Rb2ZnBe2Te4 in Ibam by r2SCAN+rVV10, quasi-harmonic to first order => mode-averaged Grüneisen parameter at 300 K calculated with the r²SCAN functional 1.15, αV BT (300 K, r²SCAN) 1.48 MPa/K